Task: estimate the LAK on r2SCAN geometries result for an O atom (bonded to 2 In and 1 Ga; 3.68 Å from the defect) at an O vacancy holding two H (charge +2; as one H on metal and a hydroxyl; the missing O was bonded to 2 In and 2 Ga; nearest metals Ga at 1.8 Å, Ga at 1.9 Å, In at 2.7 Å, In at 3.2 Å and Ga at 3.5 Å) in amorphous oxide of In and Ga in the atomic ratio 2:1 (remark: such values missed their lab check; a learned potential made the glass; includes a lasting rearrangement of the glass).
Answer: oxygen-17 quadrupolar coupling C_Q 4.94 MHz